First-principles data

- amorphous InGaZnO4 (cooled at 270 K/ps), In atom (bonded to 6 O; 3.89 Å from the defect) at interstitial H (charge -1; as H on metal; nearest metals Zn at 1.7 Å, In at 1.8 Å, Ga at 2.5 Å, Zn at 3.3 Å and Zn at 3.3 Å): LAK on r2SCAN geometries (remark: such values missed their lab check, which had only other elements; a learned potential made the glass; usually not the lowest form at this charge) indium-115 quadrupolar coupling C_Q 209 MHz